Computed values

We ran DFT (r2SCAN) on Se on O's site in monoclinic ZrO2 [P21/c] (on the O site with 4 Zr neighbours at a mean 2.21 Å, net spin 0 μB at charge +4 and 1 μB at charge +3, in a metastable form at charge +3) (remark: it has rearranged away from the named sites; one charge is never the lowest (negative U); the carrier changes its orbital on the way; from an extrapolated curve; such barriers missed their lab check, and real ones can be far lower) and found that its classical activation energy for electron capture at charge +4, from the CC diagram is 0.04 eV.
We ran DFT (r2SCAN) on a F–C defect pair (F_i–C_Si) in diamond cubic elemental silicon (net spin moment: 1 μB for charge 0, 0 μB for charge -1, metastable defect configuration for charge -1) (remark: one charge is never the lowest (negative U); one charge would lose its carrier to a band; such barriers missed their lab check, and real ones can be far lower) and found that its classical activation energy for electron capture at charge 0, from the CC diagram is 0.17 eV.
We ran HISS on Cr on the Hf site in ordered Hf0.5Zr0.5O2 [Pc] (N↑ − N↓ equivalent to 2 μB at q = 0 and 3 μB at q = -1) (remark: the host also self-traps holes; such barriers missed their lab check, and real ones can be far lower) and found that its ΔE_b for hole capture, q = -1 (classical, from potential energy curves along the configuration coordinate) is 0.08 eV and its ΔE_b for h⁺ capture (Marcus), initial charge state -1 is 0.03 eV.
When a B-on-N antisite in c-boron nitride (N↑ − N↓ equivalent to 2 μB at q = 0 and 1 μB at q = -1) is calculated with DFT (r2SCAN) (remark: the spin is unsure; from an extrapolated curve; such barriers missed their lab check, and real ones can be far lower), the classical activation energy for electron capture at charge 0, from the CC diagram is 1.50 eV and the ΔE_b for hole capture, q = -1 (classical, from potential energy curves along the configuration coordinate) is 0.74 eV.
When Cd on Ga's site next to a vacancy of Ga in wurtzite GaN [P63mc] (net spin 2 μB at charge -2 and 1 μB at charge -3) is calculated with DD-r2SCAN (remark: the pair isn't bound at some charges; such barriers missed their lab check, and real ones can be far lower), the classical activation energy for electron capture at charge -2, from the CC diagram is 0.14 eV, the Marcus barrier for conduction-band electron capture by the -2 charge state is 0.17 eV and the ΔE_b for h⁺ capture (Marcus), initial charge state -3 is 1.28 eV.
When a Ti vacancy in anatase titanium(IV) oxide (N↑ − N↓ equivalent to 1 μB at q = -3 and 0 μB at q = -4) is calculated with DFT (r2SCAN) (remark: one charge is never the lowest (negative U); such barriers missed their lab check, and real ones can be far lower), the classical activation energy for electron capture at charge -3, from the CC diagram is 0.11 eV.
When interstitial H in zinc-blende ZnS [F-43m] (net spin 0 μB at charge +1 and 1 μB at charge 0) is calculated with hybrid DFT (HSE06) (remark: a lower electronic state was found; one charge is never the lowest (negative U); one vibration describes it poorly; from an extrapolated curve; such barriers missed their lab check, and real ones can be far lower), the classical activation energy for electron capture at charge +1, from the CC diagram is 0.21 eV.
When a H–C defect pair (H_i–C_O) in bixbyite diindium trioxide (net spin moment: 0 μB for charge +3, 1 μB for charge +2, metastable defect configuration for charge +3) is calculated with HISS (remark: it has rearranged away from the named sites; one charge is never the lowest (negative U); the host also self-traps holes; such barriers missed their lab check, and real ones can be far lower), the ΔE_b for hole capture, q = +2 (classical, from potential energy curves along the configuration coordinate) is 0.05 eV and the ΔE_b for h⁺ capture (Marcus), initial charge state +2 is 0.03 eV.
We ran DD-r2SCAN on a F–Li defect pair (F_i–Li_Zn) in InGaZnO4 (indium gallium zinc oxide) [P2/m] (ordered cations, spin moment of 3 μB in the +1 charge state and 2 μB in the 0 charge state, with the 0 state in a metastable geometry) (remark: the same atoms are lower as another defect; from an extrapolated curve; such barriers missed their lab check, and real ones can be far lower) and found that its classical activation energy for electron capture at charge +1, from the CC diagram is 0.49 eV, its Marcus barrier for conduction-band electron capture by the +1 charge state is 0.75 eV, its ΔE_b for hole capture, q = 0 (classical, from potential energy curves along the configuration coordinate) is 0.01 eV and its ΔE_b for h⁺ capture (Marcus), initial charge state 0 is 0.03 eV.
When a vacancy–Ca defect pair (V_Ga–Ca_Ga) in beta-gallium sesquioxide (at Ga sites with 4 O neighbors (average 1.84 Å) and 6 O neighbors (average 2.00 Å), spin moment 1 μB in the +1 charge state and 2 μB in the 0 charge state) is calculated with DD-r2SCAN (remark: the same atoms are lower as another defect; the spin is unsure; may be a broken-symmetry spin state; the host also self-traps holes; from an extrapolated curve; such barriers missed their lab check, and real ones can be far lower), the ΔE_b for hole capture, q = 0 (classical, from potential energy curves along the configuration coordinate) is 0.06 eV.
When Y on Sn's site in rutile SnO2 [P42/mnm] (net spin 1 μB at charge 0 and 0 μB at charge -1) is calculated with HISS (remark: such barriers missed their lab check, and real ones can be far lower), the classical activation energy for electron capture at charge 0, from the CC diagram is 0.35 eV.
When Si on As's site next to a vacancy of As in zinc-blende GaAs [F-43m] (net spin 0 μB at charge 0 and 1 μB at charge -1) is calculated with hybrid DFT (HSE06) (remark: one charge is never the lowest (negative U); such barriers missed their lab check, and real ones can be far lower), the classical activation energy for electron capture at charge 0, from the CC diagram is 0.03 eV and the Marcus barrier for conduction-band electron capture by the 0 charge state is 0.02 eV.
When Os on Al's site in wurtzite AlN [P63mc] (net spin 1 μB at charge +2 and 0 μB at charge +1) is calculated with hybrid DFT (HSE06) (remark: the carrier changes its orbital on the way; from an extrapolated curve; such barriers missed their lab check, and real ones can be far lower), the ΔE_b for hole capture, q = +1 (classical, from potential energy curves along the configuration coordinate) is 0.19 eV.
We ran HISS on a F–Mg defect pair (F_i–Mg_Si) in 4H-carborundum (Si(h) site, total magnetization 1 μ_B (q = -2) and 0 μ_B (q = -3)) (remark: one charge is never the lowest (negative U); the pair isn't bound at some charges; such barriers missed their lab check, and real ones can be far lower) and found that its classical activation energy for electron capture at charge -2, from the CC diagram is 0.04 eV, its Marcus barrier for conduction-band electron capture by the -2 charge state is 0.06 eV and its ΔE_b for h⁺ capture (Marcus), initial charge state -3 is 0.95 eV.
When a vacancy–La defect pair (V_O–La_Al) in α-aluminum(III) oxide [R-3c] (net spin moment: 0 μB for charge +2, 1 μB for charge +1, metastable defect configuration for charge +2) is calculated with HISS (remark: such barriers missed their lab check, and real ones can be far lower), the classical activation energy for electron capture at charge +2, from the CC diagram is 2.14 eV, the Marcus barrier for conduction-band electron capture by the +2 charge state is 1.89 eV, the ΔE_b for hole capture, q = +1 (classical, from potential energy curves along the configuration coordinate) is 1.59 eV and the ΔE_b for h⁺ capture (Marcus), initial charge state +1 is 1.49 eV.
When Fe on the Mg site in periclase (magnesium monoxide) (N↑ − N↓ equivalent to 4 μB at q = 0 and 3 μB at q = -1) is calculated with DFT (r2SCAN) (remark: from an extrapolated curve; such barriers missed their lab check, and real ones can be far lower), the classical activation energy for electron capture at charge 0, from the CC diagram is 0.06 eV and the Marcus barrier for conduction-band electron capture by the 0 charge state is 0.06 eV.
We ran DFT (r2SCAN) on Y on Hf's site next to a vacancy of O in monoclinic HfO2 [P21/c] (on the O site with 3 Hf neighbours at a mean 2.08 Å, net spin 1 μB at charge 0 and 0 μB at charge -1) (remark: such barriers missed their lab check, and real ones can be far lower) and found that its classical activation energy for electron capture at charge 0, from the CC diagram is 0.00 eV and its Marcus barrier for conduction-band electron capture by the 0 charge state is 0.00 eV.
We ran hybrid DFT (HSE06) on Pt on Ga's site in zinc-blende GaP [F-43m] (net spin 1 μB at charge 0 and 0 μB at charge -1) (remark: the spin is unsure; a lower electronic state was found; from an extrapolated curve; such barriers missed their lab check, and real ones can be far lower) and found that its ΔE_b for hole capture, q = -1 (classical, from potential energy curves along the configuration coordinate) is 0.52 eV.
When an As vacancy in cubic aluminium arsenide (N↑ − N↓ equivalent to 0 μB at q = +1 and 1 μB at q = 0) is calculated with DFT (r2SCAN) (remark: one charge is never the lowest (negative U); the carrier changes its orbital on the way; from an extrapolated curve; such barriers missed their lab check, and real ones can be far lower), the classical activation energy for electron capture at charge +1, from the CC diagram is 0.02 eV and the ΔE_b for hole capture, q = 0 (classical, from potential energy curves along the configuration coordinate) is 0.20 eV.
We ran DFT (r2SCAN) on an As-on-Ga antisite in CuAu-type In0.5Ga0.5As (N↑ − N↓ equivalent to 1 μB at q = +1 and 0 μB at q = 0) (remark: one charge would lose its carrier to a band; such barriers missed their lab check, and real ones can be far lower) and found that its classical activation energy for electron capture at charge +1, from the CC diagram is 0.04 eV, its Marcus barrier for conduction-band electron capture by the +1 charge state is 0.04 eV, its ΔE_b for hole capture, q = 0 (classical, from potential energy curves along the configuration coordinate) is 0.11 eV and its ΔE_b for h⁺ capture (Marcus), initial charge state 0 is 0.10 eV.
We ran DFT (r2SCAN) on a Cu–C defect pair (Cu_i–C_O) in low quartz (silicon(IV) oxide) (net spin moment: 1 μB for charge 0, 0 μB for charge -1, metastable defect configuration for charge 0) (remark: one vibration describes it poorly; such barriers missed their lab check, and real ones can be far lower) and found that its classical activation energy for electron capture at charge 0, from the CC diagram is 1.99 eV, its Marcus barrier for conduction-band electron capture by the 0 charge state is 0.76 eV and its ΔE_b for h⁺ capture (Marcus), initial charge state -1 is 1.27 eV.
When Cu on Zn's site next to a vacancy of Zn in wurtzite ZnO [P63mc] (net spin 3 μB at charge 0 and 2 μB at charge -1) is calculated with HISS (remark: from an extrapolated curve; such barriers missed their lab check, and real ones can be far lower), the classical activation energy for electron capture at charge 0, from the CC diagram is 0.25 eV and the ΔE_b for hole capture, q = -1 (classical, from potential energy curves along the configuration coordinate) is 0.04 eV.
We ran HISS on an O vacancy in argutite (germanium(IV) oxide) (N↑ − N↓ equivalent to 1 μB at q = +1 and 0 μB at q = 0) (remark: one charge is never the lowest (negative U); such barriers missed their lab check, and real ones can be far lower) and found that its classical activation energy for electron capture at charge +1, from the CC diagram is 0.03 eV, its Marcus barrier for conduction-band electron capture by the +1 charge state is 0.01 eV, its ΔE_b for hole capture, q = 0 (classical, from potential energy curves along the configuration coordinate) is 0.50 eV and its ΔE_b for h⁺ capture (Marcus), initial charge state 0 is 0.55 eV.
We ran DD-r2SCAN on B on Si's site next to O on N's site in β-Si3N4 [P63/m] (on the N site with 3 Si neighbours at a mean 1.74 Å, net spin 1 μB at charge -1 and 0 μB at charge -2, in a metastable form at charge -2) (remark: one charge is never the lowest (negative U); the pair isn't bound at some charges; such barriers missed their lab check, and real ones can be far lower) and found that its classical activation energy for electron capture at charge -1, from the CC diagram is 0.05 eV and its Marcus barrier for conduction-band electron capture by the -1 charge state is 0.07 eV.
We ran HISS on Ge on the Zn site in zinc-blende ZnTe (N↑ − N↓ equivalent to 0 μB at q = +2 and 1 μB at q = +1) (remark: from an extrapolated curve; such barriers missed their lab check, and real ones can be far lower) and found that its classical activation energy for electron capture at charge +2, from the CC diagram is 1.91 eV.
We ran HISS on Co on the Y site in cubic yttrium sesquioxide (6-coordinate Y site, mean Y–O bond length 2.28 Å, spin-only moments 6 μB (charge +2) and 5 μB (charge +1), charge +1 in a higher-lying local minimum) (remark: the same atoms are lower as another defect; the spin is unsure; a lower electronic state was found; the host also self-traps holes; such barriers missed their lab check, and real ones can be far lower) and found that its ΔE_b for hole capture, q = +1 (classical, from potential energy curves along the configuration coordinate) is 0.00 eV and its ΔE_b for h⁺ capture (Marcus), initial charge state +1 is 0.00 eV.
We ran hybrid DFT (HSE06) on Bi on B's site in cubic BAs [F-43m] (net spin 1 μB at charge +1 and 0 μB at charge 0) (remark: such barriers missed their lab check, and real ones can be far lower) and found that its ΔE_b for hole capture, q = 0 (classical, from potential energy curves along the configuration coordinate) is 1.42 eV.